Simulation summary

When F4O2Zn2 [Cm, no. 8] is calculated with r²SCAN+rVV10 shifted to the HSE06 gap, the E_onset (direct absorption, α = 1/μm) is 4.77 eV, the computed absorption onset energy minus bandgap is 0.21 eV, the E_onset (direct absorption, α = 10/μm) is 5.13 eV, the α_direct at λ = 589 nm is 0.00 per μm and the maximum theoretical PV efficiency for a 0.5-micrometer-thick absorber (direct absorption only) is 0.0 %. We ran r²SCAN shifted to the HSE06 gap on cupric tungstate [P-1, no. 2] and found that its E_onset (direct absorption, α = 1/μm) is 3.93 eV, its computed absorption onset energy minus bandgap is 0.03 eV, its E_onset (direct absorption, α = 10/μm) is 4.01 eV, its α_direct at λ = 589 nm is 0.00 per μm and its maximum theoretical PV efficiency for a 0.5-micrometer-thick absorber (direct absorption only) is 0.1 %. When Ca2Cl5I2Rb3 [I4/mmm, no. 139] is calculated with r²SCAN+rVV10 shifted to the HSE06 gap, the E_onset (direct absorption, α = 1/μm) is 5.33 eV, the computed absorption onset energy minus bandgap is 0.06 eV, the E_onset (direct absorption, α = 10/μm) is 5.97 eV, the α_direct at λ = 589 nm is 0.00 per μm and the maximum theoretical PV efficiency for a 0.5-micrometer-thick absorber (direct absorption only) is 0.0 %. We ran r²SCAN+rVV10 shifted to the HSE06 gap on magnesium chloride bromide [P2_1/m, no. 11] and found that its E_onset (direct absorption, α = 1/μm) is 6.04 eV, its computed absorption onset energy minus bandgap is 0.08 eV, its E_onset (direct absorption, α = 10/μm) is 7.08 eV, its α_direct at λ = 589 nm is 0.00 per μm and its maximum theoretical PV efficiency for a 0.5-micrometer-thick absorber (direct absorption only) is 0.0 %. We ran r²SCAN shifted to the HSE06 gap on defect chalcopyrite manganese gallium sulfide and found that its E_onset (direct absorption, α = 1/μm) is 3.57 eV, its computed absorption onset energy minus bandgap is 0.05 eV, its E_onset (direct absorption, α = 10/μm) is 4.00 eV, its α_direct at λ = 589 nm is 0.00 per μm and its maximum theoretical PV efficiency for a 0.5-micrometer-thick absorber (direct absorption only) is 1.0 %. We ran r²SCAN shifted to the HSE06 gap on BBaBe2F3O3 [P6_3, no. 173] and found that its E_onset (direct absorption, α = 1/μm) is 8.65 eV, its computed absorption onset energy minus bandgap is 0.42 eV, its E_onset (direct absorption, α = 10/μm) is 9.77 eV, its α_direct at λ = 589 nm is 0.00 per μm and its maximum theoretical PV efficiency for a 0.5-micrometer-thick absorber (direct absorption only) is 0.0 %. We ran r²SCAN+U shifted to the HSE06 gap on Cr3Li4O8V [P2/m, no. 10] and found that its E_onset (direct absorption, α = 1/μm) is 4.01 eV, its computed absorption onset energy minus bandgap is 0.89 eV, its E_onset (direct absorption, α = 10/μm) is 5.04 eV, its α_direct at λ = 589 nm is 0.00 per μm and its maximum theoretical PV efficiency for a 0.5-micrometer-thick absorber (direct absorption only) is 0.3 %. We ran r²SCAN shifted to the HSE06 gap on Eu3BiV4O16 [C222] and found that its E_onset (direct absorption, α = 1/μm) is 3.01 eV, its computed absorption onset energy minus bandgap is 0.02 eV, its E_onset (direct absorption, α = 10/μm) is 6.01 eV, its α_direct at λ = 589 nm is 0.00 per μm and its maximum theoretical PV efficiency for a 0.5-micrometer-thick absorber (direct absorption only) is 4.5 %. We ran r²SCAN shifted to the HSE06 gap on Ga2Al2As2O9 [Pbam] and found that its E_onset (direct absorption, α = 1/μm) is 5.24 eV, its computed absorption onset energy minus bandgap is 0.25 eV, its E_onset (direct absorption, α = 10/μm) is 5.76 eV, its α_direct at λ = 589 nm is 0.00 per μm and its maximum theoretical PV efficiency for a 0.5-micrometer-thick absorber (direct absorption only) is 0.0 %. When clinopyroxene ZnSiO3 [C2/c] is calculated with r²SCAN shifted to the HSE06 gap, the E_onset (direct absorption, α = 1/μm) is 6.12 eV, the computed absorption onset energy minus bandgap is 0.57 eV, the E_onset (direct absorption, α = 10/μm) is 7.24 eV, the α_direct at λ = 589 nm is 0.00 per μm and the maximum theoretical PV efficiency for a 0.5-micrometer-thick absorber (direct absorption only) is 0.0 %. We ran r²SCAN+rVV10 shifted to the HSE06 gap on Cd2GeS4 [I-42m, no. 121] and found that its E_onset (direct absorption, α = 1/μm) is 3.29 eV, its computed absorption onset energy minus bandgap is 0.18 eV, its E_onset (direct absorption, α = 10/μm) is 4.00 eV, its α_direct at λ = 589 nm is 0.00 per μm and its maximum theoretical PV efficiency for a 0.5-micrometer-thick absorber (direct absorption only) is 2.2 %. When Bi4Cl2I2O16Te2 [Cc, no. 9] is calculated with r²SCAN shifted to the HSE06 gap + SOC, the E_onset (direct absorption, α = 1/μm) is 3.91 eV, the computed absorption onset energy minus bandgap is 0.00 eV, the E_onset (direct absorption, α = 10/μm) is 4.09 eV, the α_direct at λ = 589 nm is 0.00 per μm and the maximum theoretical PV efficiency for a 0.5-micrometer-thick absorber (direct absorption only) is 0.1 %.